Calculated properties

1. monoclinic CdHgZn2Te4 (space group Pm), -1.2% equibiaxial strain in (001): PBEsol mean atomic volume 30.7 A^3/atom
2. trigonal KV2Br6 (space group P-31m), magnetic moments reversed on every other (0001) plane: PBEsol mean atomic volume 30.5 A^3/atom